First-principles data

* Ni₂CuSn (space group Pmmn): r2SCAN L* 75, CIELAB a* 0.00, CIELAB b* 6, C* value in CIELAB color space 6
* La2Cu4AlSi3 (space group P-4m2): r2SCAN L* 75, CIELAB a* -2, CIELAB b* 1, C* value in CIELAB color space 2
* NbRh₂Pt₆ (space group P4₂/mnm): r2SCAN L* 84, CIELAB a* 1, CIELAB b* -4, C* value in CIELAB color space 4
* YbCmO4 (space group R-3m): r2SCAN L* 56, CIELAB a* -11, CIELAB b* 12, C* value in CIELAB color space 16
* Mg₅Pd₆Sn (space group Cmmm): r2SCAN L* 81, CIELAB a* 3, CIELAB b* 19, C* value in CIELAB color space 20
* milotaite (PdSbSe): r2SCAN L* 73, CIELAB a* 3, CIELAB b* -4, C* value in CIELAB color space 5
* Hf3NiRh2Ga2Al (space group Amm2): r2SCAN L* 77, CIELAB a* 1, CIELAB b* -2, C* value in CIELAB color space 3
* SmAuAl (space group Pnma): r2SCAN L* 77, CIELAB a* 2, CIELAB b* 9, C* value in CIELAB color space 9
* AgAuZn₂ (space group P4/mmm): r2SCAN L* 88, CIELAB a* 0.00, CIELAB b* 0.00, C* value in CIELAB color space 0.00
* La₃Ag₂In₉ (space group Immm): r2SCAN L* 81, CIELAB a* 0.00, CIELAB b* 0.00, C* value in CIELAB color space 0.00
* RhVSe₄ (space group Cm): r²SCAN+rVV10 L* 73, CIELAB a* -1, CIELAB b* 0.00, C* value in CIELAB color space 1
* BaAuGe (space group P2₁3): r2SCAN L* 70, CIELAB a* 2, CIELAB b* 3, C* value in CIELAB color space 4